Formula & Space group & Case & Method & Remark & Highest-frequency Γ mode without LO–TO splitting [1/cm] \\
\hline
BaMgBiF & P4/nmm & -2% (001) biaxial strain & r²SCAN+D3(BJ) & without LO-TO splitting & 284 \\
NbTa2W3 & P2/m & - & PBEsol & without LO-TO splitting & 232 \\
ScBr2I & C2/m & in the TlBr2I lattice & rVV10 & without LO-TO splitting & 160 \\
AuAlS2 & P2/c & +2.25% strain applied along the [001] axis & PBEsol & without LO-TO splitting & 437 \\
HfNbAg & P4/nmm & - & PET-OMat-S (machine-learned potential) & without LO-TO splitting & 216 \\
CrW2 & C2/m & on the lattice of VW2 & PET-OMat-S (machine-learned potential) & without LO-TO splitting & 252 \\
MgHf2Ti & P4/mmm & - & WC & without LO-TO splitting & 248 \\
InSbO3 & R3m & - & MACE-MPA-0 (machine-learned potential) & without LO-TO splitting & 632 \\